First-principles data

[PET-OMat-S (machine-learned potential)] TiF3 in Pm-3m: highest Γ-point phonon frequency of the simulation cell = 493.8 cm-1
[GGA-PBE] manganese selenide (MnSe) in I-4m2, -3.6% biaxial strain in the (110) plane: highest Γ-point phonon frequency of the simulation cell = 224.2 cm-1, maximum site-projected spin moment = 4.086 μB, energy relative to the unstrained structure = 7.996 meV/atom, ⟨σ∥⟩ (tension positive) = -1.472 GPa